[r2SCAN meta-GGA] Pd5FeSe (P4/mmm, tetragonal): elastic constant (C11) = 200 GPa, elastic constant (C12) = 129 GPa, elastic constant (C13) = 127 GPa, elastic constant (C33) = 189 GPa, elastic constant (C44) = 63.7 GPa, elastic constant (C66) = 65.4 GPa
[r2SCAN meta-GGA] PtNi6Mo (Fmmm, orthorhombic): elastic constant (C11) = 382 GPa, elastic constant (C12) = 208 GPa, elastic constant (C13) = 147 GPa, elastic constant (C22) = 293 GPa, elastic constant (C23) = 213 GPa, elastic constant (C33) = 398 GPa
[r2SCAN meta-GGA] La2Ag3Al5 (Ibam): elastic constant (C44) = 56.3 GPa, elastic constant (C55) = 52.5 GPa, elastic constant (C66) = 54.4 GPa
[r2SCAN meta-GGA] Sc3AuO (I4/mcm): elastic constant (C11) = 208 GPa, elastic constant (C12) = 61.2 GPa, elastic constant (C13) = 83.8 GPa, elastic constant (C33) = 219 GPa, elastic constant (C44) = 75.8 GPa, elastic constant (C66) = 74.4 GPa
[r2SCAN+rVV10] SrAs2Se4 (P1): elastic constant (C11) = 55.3 GPa, elastic constant (C12) = 9.4 GPa, elastic constant (C13) = 11.2 GPa, elastic constant (C22) = 48.6 GPa, elastic constant (C23) = 11.0 GPa, elastic constant (C33) = 37.4 GPa
[r2SCAN meta-GGA] Mo2N3 (Cm): elastic constant (C11) = 526 GPa, elastic constant (C12) = 158 GPa, elastic constant (C13) = 127 GPa, elastic constant (C22) = 538 GPa, elastic constant (C23) = 111 GPa, elastic constant (C33) = 480 GPa
[r2SCAN+rVV10] GaInZnSe4 (I-4, tetragonal): elastic constant (C16) = 1.4 GPa
[r2SCAN meta-GGA] In2Mg4Ba (R-3m, rhombohedral): elastic constant (C11) = 74.6 GPa, elastic constant (C12) = 25.1 GPa, elastic constant (C13) = 16.1 GPa, elastic constant (C33) = 56.5 GPa, elastic constant (C44) = 17.3 GPa, elastic constant (C14) = 12.6 GPa
[r2SCAN+rVV10] CuBaSb2 (Cmcm, orthorhombic): elastic constant (C11) = 74.0 GPa, elastic constant (C12) = 36.2 GPa, elastic constant (C13) = 49.1 GPa, elastic constant (C22) = 103 GPa, elastic constant (C23) = 28.6 GPa, elastic constant (C33) = 91.4 GPa
[r2SCAN meta-GGA] In3Zr12Sc (P4/mmm, tetragonal): elastic constant (C11) = 134 GPa, elastic constant (C12) = 76.1 GPa, elastic constant (C13) = 72.6 GPa, elastic constant (C33) = 138 GPa, elastic constant (C44) = 65.2 GPa, elastic constant (C66) = 65.6 GPa
[r2SCAN meta-GGA] BaLa2O4 (Pnma): elastic constant (C11) = 107 GPa, elastic constant (C12) = 67.7 GPa, elastic constant (C13) = 43.2 GPa, elastic constant (C22) = 207 GPa, elastic constant (C23) = 79.9 GPa, elastic constant (C33) = 149 GPa
[r2SCAN+U] La2NiMnO6 (P21/c): elastic constant (C46) = 1.4 GPa
[r2SCAN+rVV10] BiAg2SbTe4 (P2/m, monoclinic): elastic constant (C44) = 28.7 GPa, elastic constant (C55) = 25.0 GPa, elastic constant (C66) = 18.9 GPa, elastic constant (C15) = -7.8 GPa, elastic constant (C25) = 7.4 GPa, elastic constant (C35) = -2.4 GPa
[r2SCAN+rVV10] AlYBa2Te5 (Cmc21, orthorhombic): elastic constant (C11) = 72.2 GPa, elastic constant (C12) = 18.8 GPa, elastic constant (C13) = 26.5 GPa, elastic constant (C22) = 43.0 GPa, elastic constant (C23) = 24.1 GPa, elastic constant (C33) = 45.8 GPa
[r2SCAN+rVV10] HgBiN (C2/m, monoclinic): elastic constant (C11) = 52.9 GPa, elastic constant (C12) = 32.9 GPa, elastic constant (C13) = 3.5 GPa, elastic constant (C22) = 58.6 GPa, elastic constant (C23) = 3.8 GPa, elastic constant (C33) = 9.4 GPa
[r2SCAN meta-GGA] Fe12Dy2P7 (Pm, monoclinic): elastic constant (C46) = -4.6 GPa
[r2SCAN+rVV10] Ca2Bi10O17 (P1): elastic constant (C44) = 15.2 GPa, elastic constant (C55) = 2.6 GPa, elastic constant (C66) = 19.8 GPa, elastic constant (C14) = 1.2 GPa, elastic constant (C15) = 1.7 GPa, elastic constant (C16) = 5.3 GPa
[r2SCAN meta-GGA] Al2Co2La2C (C2/m, monoclinic): elastic constant (C11) = 125 GPa, elastic constant (C12) = 33.6 GPa, elastic constant (C13) = 33.1 GPa, elastic constant (C22) = 153 GPa, elastic constant (C23) = 62.4 GPa, elastic constant (C33) = 106 GPa
[r2SCAN meta-GGA] monoclinic CuF2: elastic constant (C44) = 77.1 GPa, elastic constant (C55) = 32.2 GPa, elastic constant (C66) = 32.3 GPa, elastic constant (C15) = -14.2 GPa, elastic constant (C25) = -4.0 GPa, elastic constant (C35) = -27.0 GPa
[r2SCAN meta-GGA] MgVN2 (P2/c): elastic constant (C44) = 127 GPa, elastic constant (C55) = 165 GPa, elastic constant (C66) = 142 GPa, elastic constant (C15) = 18.4 GPa, elastic constant (C25) = -1.2 GPa, elastic constant (C35) = -14.1 GPa
[r2SCAN meta-GGA] VPt2Ag (P4/mmm): elastic constant (C11) = 338 GPa, elastic constant (C12) = 88.8 GPa, elastic constant (C13) = 131 GPa, elastic constant (C33) = 242 GPa, elastic constant (C44) = 74.2 GPa, elastic constant (C66) = 44.8 GPa
[r2SCAN meta-GGA] Zr5CN4 (R-3m, rhombohedral): elastic constant (C11) = 464 GPa, elastic constant (C12) = 141 GPa, elastic constant (C13) = 162 GPa, elastic constant (C33) = 442 GPa, elastic constant (C44) = 184 GPa, elastic constant (C14) = 31.7 GPa
[r2SCAN meta-GGA] Y3Pd4P4 (Immm): elastic constant (C11) = 188 GPa, elastic constant (C12) = 150 GPa, elastic constant (C13) = 89.0 GPa, elastic constant (C22) = 128 GPa, elastic constant (C23) = 64.0 GPa, elastic constant (C33) = 239 GPa
[r2SCAN+rVV10] ScCsP2S7 (C2, monoclinic): elastic constant (C46) = -2.0 GPa